DFT results

Formula; Space group; Theory; Mean energy of a set of vacancies [eV]
Er6Cu6BeSi5; P31m; r²SCAN; 2.06
cubic NbGe; P213; r²SCAN; 2.62
Zr2MoAl3; Cmcm; r²SCAN; 2.43
hexagonal Fe2Zr2GeSi; P-6; r²SCAN; 2.16